[r2SCAN meta-GGA] Ca2La3Mg2 (space group Cmmm): plasma frequency = 2.62 eV, rms Fermi velocity = 3.02 ×10⁵ m/s, resistivity times mean free path = 23.3 ×10⁻¹⁶ Ω m², lowest plasma frequency = 1.84 eV, highest plasma frequency = 2.99 eV, resistivity times mean free path along best axis = 18.4 ×10⁻¹⁶ Ω m²
[r2SCAN with HSE06 band edges] Ti2SnO6 (space group No. 162), interstitial Ti (remark: further charges may be stable): transition level below conduction band (+4/+3) = 0.15 eV
[r2SCAN with HSE06 band edges] MgCd7O8 (space group No. 156), interstitial Cd, in the growth limit that most favours this defect (remark: further charges may be stable): formation energy with Fermi level in mid gap = -0.91 eV
[r2SCAN meta-GGA] Ti3TaC4 (space group Cmmm): rms displacement at 298 K (C, a) = 0.057 Å, rms displacement at 298 K (C, b) = 0.056 Å, rms displacement at 298 K (C, c) = 0.056 Å
[r2SCAN+SOC] VRhGe (space group No. 129): magnetic anisotropy constant = -0.36 MJ/m³, magnetic anisotropy energy = -0.097 meV per magnetic atom
[HSE06+SOC] AgCuIn2Se4 (space group No. 121): undoped Seebeck coefficient (300 K) = -768 μV/K, undoped Seebeck coefficient (600 K) = -378 μV/K, undoped Seebeck coefficient (900 K) = -243 μV/K
[r2SCAN+rVV10] Zn4MnTe4Se (space group No. 82): rms displacement at 298 K (Se, c) = 0.103 Å, rms displacement at 298 K (Se, perpendicular to c) = 0.103 Å
[HSE06 hybrid DFT] MgCoBO4 (space group No. 62), vacant O site, 4c (0.05, 0.25, 0.74) (remark: further charges may be stable): transition level above valence band (+2/+1) = 1.16 eV, transition level below conduction band (+2/+1) = 3.25 eV
[HSE06+SOC] Cd4ZnO5 (space group No. 160): undoped conductivity over relaxation time (a, 600 K) = 0.00022 ×10¹⁸ per Ω m s, undoped conductivity over relaxation time (a, 900 K) = 0.012 ×10¹⁸ per Ω m s, undoped conductivity over relaxation time (c, 600 K) = 0.00021 ×10¹⁸ per Ω m s, undoped conductivity over relaxation time (c, 900 K) = 0.012 ×10¹⁸ per Ω m s
[r2SCAN+rVV10 shifted to the HSE06 gap] Rb2TeSe2 (space group No. 36): direct absorption at 589 nm = 12 per μm
[r2SCAN meta-GGA] Ba2Au6InSi (space group No. 166), Au-197 Mossbauer data: quadrupole splitting (Au) = -2.03 mm/s, field gradient Vzz (Au) = -19.1 ×10²¹ V/m², field gradient's asymmetry (Au) = 0.11
[r2SCAN+U] Cr2WF8 (space group P-1): rms displacement along one axis at 298 K (Cr) = 0.096 Å, rms displacement along one axis at 298 K (W) = 0.089 Å, rms displacement along one axis at 298 K (F) = 0.128 Å
[GW (G₀W₀@r2SCAN)] Cu2CdGeTe2S2 (space group C2): computed band gap = 0.96 eV
[r2SCAN with HSE06 band edges] LiTaO3 (space group Pnma), Ta vacancy, in the growth that favours it most: formation energy with Fermi level at valence band top (charge -4) = 13.28 eV, formation energy with Fermi level at valence band top (charge -5) = 15.05 eV
[r2SCAN+SOC] V3Zn4 (space group No. 11): magnetic anisotropy constant = 0.020 MJ/m³, magnetic anisotropy energy = 0.0060 meV per magnetic atom
[r2SCAN+SOC] RhPd5 (space group No. 123): magnetic anisotropy constant = 0.081 MJ/m³, magnetic anisotropy energy = 0.045 meV per magnetic atom
[r2SCAN meta-GGA] MgIrSb (space group No. 62): quadrupole coupling size (Ir) = 349 MHz, highest NQR line (Ir) = 181 MHz
[HSE06 with a spin-orbit shift] monolayer lead iodide stacked on monolayer zirconium nitride bromide: computed lower sheet's gap = 2.579 eV, computed upper sheet's gap = 2.450 eV
[HSE06+SOC] Ba5Nb2O9(O2) (space group No. 15), conduction electrons: highest power factor over relaxation time (300 K) = 5.6 ×10¹⁰ W/(m K² s), highest power factor over relaxation time (600 K) = 11 ×10¹⁰ W/(m K² s), highest power factor over relaxation time (900 K) = 15 ×10¹⁰ W/(m K² s)
[r2SCAN meta-GGA] Y3RhPt2Ga2Sn (space group No. 38): field gradient Vzz (Pt) = 43.5 ×10²¹ V/m², field gradient's asymmetry (Pt) = 0.08
[r2SCAN with HSE06 band edges] Tb3ONSe2 (space group No. 12), Se-on-N antisite, in the growth limit that most favours this defect (remark: further charges may be stable): formation energy with Fermi level at valence band top (charge +1) = -1.08 eV, formation energy with Fermi level at valence band top (charge 0) = 1.79 eV
[r2SCAN+rVV10] bismuth (0001) on dimolybdenum nitride (001): work of adhesion (at most twice the metal's surface energy) = 0.46 J/m²
[HSE06 hybrid DFT] Ge2SeS (space group No. 26), F-for-Se substitution: transition level above valence band (+1/-1) = 1.10 eV, transition level below conduction band (+1/-1) = 0.46 eV
[HSE06+SOC] Mg2AuAlSe4 (space group I-42m), holes: highest power factor over relaxation time (300 K) = 24 ×10¹⁰ W/(m K² s), highest power factor over relaxation time (600 K) = 31 ×10¹⁰ W/(m K² s), highest power factor over relaxation time (900 K) = 37 ×10¹⁰ W/(m K² s)